DFT results

LAK on r2SCAN geometries gives a Zn atom (bonded to 4 O; 2.80 Å from the defect) at interstitial H (charge +1; as a hydroxyl; nearest metals Zn at 2.5 Å, Zn at 2.5 Å, Zn at 2.5 Å, Zn at 2.8 Å and Zn at 2.8 Å) in a-GaZnO (Ga:Zn = 1:2) (remark: such values missed their lab check; a learned potential made the glass) a quadrupole coupling C_Q of ⁶⁷Zn of -16.2 MHz.
DFT-r2SCAN gives V migration by the vacancy mechanism in Ti3SiC2 (space group P63/mmc) (on Si's site, paired with a vacancy of Si) (remark: this method missed its lab check) an activation energy of diffusion at a fixed vacancy concentration of 1.11 eV.
r2SCAN+rVV10 gives a free-standing (110) film of 6 cation layers cut from tetragonal (P42/nmc) Hf0.5Zr0.5O2 (indexed on a 3.6 × 3.6 × 5.2 Å cell, Hf and Zr in alternate planes, with 4 H2O taken up on each face per 26 Å² cell) (remark: not checked against measurements; the bare film is only metastable; some molecules are loosely bound and turn easily; sensitive to the arrangement of H) a change in ionisation energy from the bare film (from the bulk band edge, mean of both faces) of -1.47 eV.
r2SCAN+rVV10 gives a free-standing (010) film of 6 cation layers cut from polar orthorhombic (Pca21) ZrO2 (polar axis c, with 4 H2O taken up on each face per 27 Å² cell) (remark: not checked against measurements) a mean bond length of O bound to 4 cations (at the surface) of 2.18 Å, a mean Bader charge of O bound to 4 cations (at the surface) of -1.35 e, a mean bond length of OH bound to 1 cation (at the surface) of 2.03 Å, a mean Bader charge of OH bound to 1 cation (at the surface) of -0.66 e, a mean bond length of OH bound to 2 cations (at the surface) of 2.16 Å and a mean Bader charge of OH bound to 2 cations (at the surface) of -0.68 e.
HSE06 on r2SCAN geometries predicts that an In atom (bonded to 5 O; 2.52 Å from the defect) at interstitial H (charge -1; as a hydroxyl; nearest metals Ga at 2.4 Å, In at 2.5 Å, In at 2.6 Å, In at 2.6 Å and In at 2.9 Å) in a-InGaO (In:Ga = 2:1) (remark: such values missed their lab check, which had only other elements; a learned potential made the glass; it may ionize in a larger cell; metals trap two of the electrons, and in HSE06 such forms are almost never as stable as charge +1) has a quadrupole coupling C_Q of ¹¹⁵In of 201 MHz.
rev-vdW-DF2 predicts that Sc-doped stepped Ru(10-15) (one substitutional dopant in the top plane) has a height of Sc above the clean surface's top atoms of 0.34 Å, a displacement of Sc from the lattice site of 0.38 Å, a distance from Sc to the nearest Ru of 2.76 Å, a Bader charge of Sc of 1.34 e and a largest displacement of a host atom of 0.06 Å.
RPBE + defect scattering theory predicts that interstitial N next to a vacancy of Y in Al3Y (space group P63/mmc) (remark: not checked against measurements; only metastable, as the same atoms are lower as a pair) has a residual resistivity in the dilute limit (averaged over directions) of 58.0 μΩ cm per at.%.
r2SCAN ΔSCF on r2SCAN+rVV10 geometries gives a Hf atom (in Cl4Hf; bonded to 4 Cl, and to 2 F of the surface) of reacted HfCl4 (turned into Cl4FHf (with F from the slab, on F and Ga)) on GaN(10-10), with one F on each top Ga and one H on each top N (areal coverage of 1.01 per square nanometer) (remark: its lab check passed, but had no case like this; its calibration, in a metal, may not carry over; other products may be lower; less sure for a transition metal in a compound) a core-level Hf 4f7/2 binding energy (from the vacuum level of the adsorbate-free surface, calibrated to one measured line) of 23.04 eV.
HSE06-D3(BJ)//r2SCAN+rVV10 gives the reaction O-W(NtBu)2(NMe2)* + NH3 → O-W(NtBu)2(NH2)* + HNMe2 (co-reactant's ligand exchange; following O-H* + W(NtBu)2(NMe2)2 → O-W(NtBu)2(NMe2)* + HNMe2; the grafted W is bonded to one O of the surface) on α-cristobalite SiO2(101) with 4.9 single silanols per nm² (1.63 nm² cell) (remark: not checked against measurements) an adsorption energy before reaction (negative if bound) of -0.70 eV, a reaction energy (from the separated reactants to the separated products) of 0.45 eV, a reaction energy (from the separated reactants to the separated products, at the best site found) of 0.30 eV, a reaction energy (from the separated reactants to the adsorbed products, before desorption) of 0.21 eV and a desorption energy of the gaseous product of 0.24 eV.
DFT-r2SCAN predicts that a Ga atom (bonded to 4 O at 1.83 to 1.94 Å) in amorphous In-Ga-Zn-O (In:Ga:Zn = 2:1:3) (defect-free, melt-quenched sample 5) (remark: such values missed their lab check; a learned potential made the glass) has a quadrupole coupling C_Q of ⁷¹Ga of 17.3 MHz and a field-gradient asymmetry η of 0.49.
r2SCAN ΔSCF predicts that an O atom (of a hydroxyl; neighbours Ga at 1.93 Å (which has 5 O), Ga at 1.93 Å (4 O); H at 0.970 Å; 0.97 Å from the defect) at interstitial H (charge +1; as a hydroxyl; nearest metals Ga at 2.5 Å, Ga at 2.5 Å, Zn at 2.9 Å, In at 3.0 Å and In at 4.0 Å) in amorphous In-Ga-Zn-O (In:Ga:Zn = 1:2:1) (remark: a learned potential made the glass; includes a lasting rearrangement of the glass; without the cell's charged background, about 0.2 eV higher per unit of positive charge) has a core-level O 1s binding-energy shift (relative to its element's mean in the defect-free film) of 2.10 eV.
DFT-HSE06 predicts that interstitial Ni in As2Se3 (space group C2/m) (with the pure elements as reservoirs) (remark: a lower state may be missing; a hybrid suits this metal reservoir poorly; not checked against measurements) has a formation energy with Fermi level in mid gap of -0.12 eV, a most stable charge with Fermi level in mid gap of 2 e and a formation energy with Fermi level at valence band top (charge +2) of -1.14 eV.